Task: estimate the MGGAC result for C4O6 [P21/c, #14].
Answer: CBM effective mass 0.76 m0

Task: estimate the HSE result for H4Hg2N2BrCl [Pmm2, #25] (biaxial ε∥ = +2.4%, (001) plane).
Answer: CBM effective mass 0.48 m0

Q: What does GGA-PBEsol give for AlGa3NP3 [Pmm2, #25] (remark: doubtful)?
A: The CBM effective mass is 0.12 m0.

Task: estimate the TASK result for PoAsBr [P3m1, #156].
Answer: CBM effective mass 0.16 m0

Q: What does rev-vdW-DF2 give for CdGeCl4 [C2/m]?
A: The CBM effective mass is 0.63 m0.

Task: estimate the r2SCAN+rVV10 result for Sn3MgO4 [P4mm, #99].
Answer: CBM effective mass 0.44 m0

Q: What does rev-vdW-DF2 give for ordered SnS0.5Se0.5 [Pmc21, #26]?
A: The CBM effective mass is 0.19 m0.

Q: What does GGA-PBEsol give for foordite (Nb2SnO6) (-3.6% axial strain along [100] at fixed cross-section) (remark: doubtful)?
A: The CBM effective mass is 1.27 m0.